[r2SCAN+rVV10 shifted to the HSE06 gap] C10H12AgN5O3 (C2/c): long-wavelength limit of the optical refractive index n∞ = 1.78, electronic dielectric constant = 3.16, refractive index at 589 nm = 1.83, long-wavelength Δn = 0.298, refractive-index anisotropy at 589 nm = 0.335, Vd = 21
[r2SCAN+rVV10 shifted to the HSE06 gap] Rb5AuI4 (I4/mmm): long-wavelength limit of the optical refractive index n∞ = 1.78, electronic dielectric constant = 3.18, refractive index at 589 nm = 1.85, long-wavelength Δn = 0.005, refractive-index anisotropy at 589 nm = 0.013, Vd = 15
[r2SCAN+U shifted to the HSE06 gap] tetragonal BaMn2V2O8 (I41/acd): long-wavelength limit of the optical refractive index n∞ = 2.13, electronic dielectric constant = 4.53, refractive index at 589 nm = 2.22, long-wavelength Δn = 0.033, refractive-index anisotropy at 589 nm = 0.034, Vd = 15
[r2SCAN shifted to the HSE06 gap] monoclinic PbSe2O5 (P21/c): long-wavelength limit of the optical refractive index n∞ = 2.01, electronic dielectric constant = 4.03, refractive index at 589 nm = 2.06, long-wavelength Δn = 0.050, refractive-index anisotropy at 589 nm = 0.052, Vd = 26
[r2SCAN+U shifted to the HSE06 gap] Li2MnIrO6 (C2): long-wavelength limit of the optical refractive index n∞ = 2.53, electronic dielectric constant = 6.40, refractive index at 589 nm = 2.96, long-wavelength Δn = 0.280, refractive-index anisotropy at 589 nm = 0.166, direct optical absorption onset E_onset at 1 μm⁻¹ = 2.00 eV
[r2SCAN+rVV10 shifted to the HSE06 gap] monoclinic AlSe2 (C2/m): long-wavelength limit of the optical refractive index n∞ = 2.61, electronic dielectric constant = 6.82, refractive index at 589 nm = 2.88, long-wavelength Δn = 0.398, refractive-index anisotropy at 589 nm = 0.593, direct optical absorption onset E_onset at 1 μm⁻¹ = 2.34 eV
[r2SCAN+rVV10 shifted to the HSE06 gap] triclinic C9H16B10O (P-1): long-wavelength limit of the optical refractive index n∞ = 1.81, electronic dielectric constant = 3.26, refractive index at 589 nm = 1.84, long-wavelength Δn = 0.181, refractive-index anisotropy at 589 nm = 0.204, Vd = 31
[r2SCAN shifted to the HSE06 gap] monoclinic ordered CuAlSe1.5S0.5 (C2): long-wavelength limit of the optical refractive index n∞ = 2.49, electronic dielectric constant = 6.19, refractive index at 589 nm = 2.65, long-wavelength Δn = 0.033, refractive-index anisotropy at 589 nm = 0.039, direct optical absorption onset E_onset at 1 μm⁻¹ = 2.64 eV
[r2SCAN shifted to the HSE06 gap] orthorhombic LaCuSnSe2S (Cmcm): long-wavelength limit of the optical refractive index n∞ = 3.10, electronic dielectric constant = 9.58, refractive index at 589 nm = 3.71, long-wavelength Δn = 0.217, refractive-index anisotropy at 589 nm = 0.386, direct optical absorption onset E_onset at 1 μm⁻¹ = 2.07 eV
[r2SCAN+rVV10 shifted to the HSE06 gap] C18H12N6 (P-1): long-wavelength limit of the optical refractive index n∞ = 1.88, electronic dielectric constant = 3.53, refractive index at 589 nm = 1.95, long-wavelength Δn = 0.461, refractive-index anisotropy at 589 nm = 0.522, Vd = 18
[r2SCAN+rVV10 shifted to the HSE06 gap] triclinic C30H22Cl6N6Pd (P-1): long-wavelength limit of the optical refractive index n∞ = 1.98, electronic dielectric constant = 3.93, refractive index at 589 nm = 2.27, long-wavelength Δn = 0.489, refractive-index anisotropy at 589 nm = 1.054, direct optical absorption onset E_onset at 1 μm⁻¹ = 2.47 eV
[r2SCAN shifted to the HSE06 gap] tetragonal BaNd2ZnS5 (I4/mcm): long-wavelength limit of the optical refractive index n∞ = 2.49, electronic dielectric constant = 6.22, refractive index at 589 nm = 2.64, long-wavelength Δn = 0.027, refractive-index anisotropy at 589 nm = 0.041, direct optical absorption onset E_onset at 1 μm⁻¹ = 3.12 eV
[r2SCAN shifted to the HSE06 gap] CsSr(N3)3 (C2/c): long-wavelength limit of the optical refractive index n∞ = 1.83, electronic dielectric constant = 3.36, refractive index at 589 nm = 1.88, long-wavelength Δn = 0.598, refractive-index anisotropy at 589 nm = 0.656, Vd = 26
[r2SCAN shifted to the HSE06 gap] beta-K2CO3: long-wavelength limit of the optical refractive index n∞ = 1.53, electronic dielectric constant = 2.34, refractive index at 589 nm = 1.54, long-wavelength Δn = 0.111, refractive-index anisotropy at 589 nm = 0.118, Vd = 67 [lab value: K2CO3 (monoclinic): refractive index 1.426 (at 589 nm, lower of two listed indices)]
[r2SCAN shifted to the HSE06 gap] vanthoffite Na6Mg(SO4)4: long-wavelength limit of the optical refractive index n∞ = 1.52, electronic dielectric constant = 2.32, refractive index at 589 nm = 1.53, long-wavelength Δn = 0.004, refractive-index anisotropy at 589 nm = 0.004, Vd = 86 [lab value: refractive index 1.488 (vanthoffite, single crystal, at 589 nm), size of the birefringence 0.004 (vanthoffite, single crystal, at 589 nm)]
[r2SCAN+U shifted to the HSE06 gap] Li3Ni2OsO6 (C2/m): long-wavelength limit of the optical refractive index n∞ = 2.16, electronic dielectric constant = 4.66, refractive index at 589 nm = 2.27, long-wavelength Δn = 0.167, refractive-index anisotropy at 589 nm = 0.209, direct optical absorption onset E_onset at 1 μm⁻¹ = 2.71 eV
[r2SCAN shifted to the HSE06 gap] orthorhombic BaCaPb (Pnma): long-wavelength limit of the optical refractive index n∞ = 3.90, electronic dielectric constant = 15.2, refractive index at 589 nm = 3.76, long-wavelength Δn = 0.118, refractive-index anisotropy at 589 nm = 0.782, direct optical absorption onset E_onset at 1 μm⁻¹ = 0.67 eV
[r2SCAN+rVV10 shifted to the HSE06 gap] rhombohedral InBr3 (R-3): long-wavelength limit of the optical refractive index n∞ = 2.01, electronic dielectric constant = 4.03, refractive index at 589 nm = 2.07, long-wavelength Δn = 0.022, refractive-index anisotropy at 589 nm = 0.024, Vd = 20
[r2SCAN shifted to the HSE06 gap] orthorhombic Li2PdTeO6 (Pnn2): long-wavelength limit of the optical refractive index n∞ = 2.26, electronic dielectric constant = 5.09, refractive index at 589 nm = 2.37, long-wavelength Δn = 0.202, refractive-index anisotropy at 589 nm = 0.225, Vd = 13
[r2SCAN shifted to the HSE06 gap] monoclinic YTa(PO4)2(SO4) (Cc): long-wavelength limit of the optical refractive index n∞ = 1.65, electronic dielectric constant = 2.71, refractive index at 589 nm = 1.67, long-wavelength Δn = 0.020, refractive-index anisotropy at 589 nm = 0.024, Vd = 38
[r2SCAN shifted to the HSE06 gap] monoclinic CuWO3F2 (P21/m): long-wavelength limit of the optical refractive index n∞ = 1.88, electronic dielectric constant = 3.54, refractive index at 589 nm = 1.92, long-wavelength Δn = 0.085, refractive-index anisotropy at 589 nm = 0.095, Vd = 36
[r2SCAN+U+rVV10 shifted to the HSE06 gap] triclinic CoSnF6·6H2O (P-1): long-wavelength limit of the optical refractive index n∞ = 1.42, electronic dielectric constant = 2.00, refractive index at 589 nm = 1.42, long-wavelength Δn = 0.024, refractive-index anisotropy at 589 nm = 0.024, Vd = 72
[r2SCAN+rVV10 shifted to the HSE06 gap] Tl3Pb2TaS6 (C2/m): long-wavelength limit of the optical refractive index n∞ = 3.33, electronic dielectric constant = 11.1, refractive index at 589 nm = 4.53, long-wavelength Δn = 0.102, refractive-index anisotropy at 589 nm = 0.449, direct optical absorption onset E_onset at 1 μm⁻¹ = 1.80 eV
[r2SCAN shifted to the HSE06 gap] monoclinic CsSc5S8 (C2/m): long-wavelength limit of the optical refractive index n∞ = 2.44, electronic dielectric constant = 5.98, refractive index at 589 nm = 2.63, long-wavelength Δn = 0.117, refractive-index anisotropy at 589 nm = 0.159, direct optical absorption onset E_onset at 1 μm⁻¹ = 2.97 eV
[r2SCAN shifted to the HSE06 gap+SOC] Fr4HgBi2 (R-3m): long-wavelength limit of the optical refractive index n∞ = 2.69, electronic dielectric constant = 7.24, refractive index at 589 nm = 3.21, long-wavelength Δn = 0.586, refractive-index anisotropy at 589 nm = 1.260, direct optical absorption onset E_onset at 1 μm⁻¹ = 1.08 eV
[r2SCAN+rVV10 shifted to the HSE06 gap] lithium formate monohydrate (CH3LiO3): long-wavelength limit of the optical refractive index n∞ = 1.49, electronic dielectric constant = 2.22, refractive index at 589 nm = 1.50, long-wavelength Δn = 0.175, refractive-index anisotropy at 589 nm = 0.183, Vd = 64
[r2SCAN+rVV10 shifted to the HSE06 gap] monoclinic Ba2Zr3S8 (C2/m): long-wavelength limit of the optical refractive index n∞ = 2.47, electronic dielectric constant = 6.10, refractive index at 589 nm = 2.71, long-wavelength Δn = 0.115, refractive-index anisotropy at 589 nm = 0.207, direct optical absorption onset E_onset at 1 μm⁻¹ = 2.58 eV
[r2SCAN+rVV10 shifted to the HSE06 gap] monoclinic K2NdAcTe4 (P2/m): long-wavelength limit of the optical refractive index n∞ = 2.43, electronic dielectric constant = 5.90, refractive index at 589 nm = 2.71, long-wavelength Δn = 0.149, refractive-index anisotropy at 589 nm = 0.258, direct optical absorption onset E_onset at 1 μm⁻¹ = 2.67 eV
[r2SCAN shifted to the HSE06 gap] trigonal Ba4LaTiNb3O15 (P3m1): long-wavelength limit of the optical refractive index n∞ = 2.19, electronic dielectric constant = 4.78, refractive index at 589 nm = 2.25, long-wavelength Δn = 0.068, refractive-index anisotropy at 589 nm = 0.074, Vd = 26
[r2SCAN+U+rVV10 shifted to the HSE06 gap] trigonal Fe2SnBr6Cl2 (P-3): long-wavelength limit of the optical refractive index n∞ = 2.07, electronic dielectric constant = 4.31, refractive index at 589 nm = 2.58, long-wavelength Δn = 0.002, refractive-index anisotropy at 589 nm = 0.201, direct optical absorption onset E_onset at 1 μm⁻¹ = 2.26 eV
[r2SCAN+U shifted to the HSE06 gap] SrUNbO6 (P-31c): long-wavelength limit of the optical refractive index n∞ = 2.01, electronic dielectric constant = 4.02, refractive index at 589 nm = 2.06, long-wavelength Δn = 0.202, refractive-index anisotropy at 589 nm = 0.224, Vd = 28
[r2SCAN+rVV10 shifted to the HSE06 gap] Cs4OCl2 (C2/m): long-wavelength limit of the optical refractive index n∞ = 1.72, electronic dielectric constant = 2.97, refractive index at 589 nm = 1.76, long-wavelength Δn = 0.016, refractive-index anisotropy at 589 nm = 0.017, Vd = 28